{"formula": "Cl6 Cs1 In1 V1", "sg": "#149", "case": "neutral native vanadium interstitial, 27-atom host supercell, chemical potentials taken from the elemental phases", "xc": "r2SCAN meta-GGA", "remark": "not the ground state", "ΔEf [eV]": 1.72}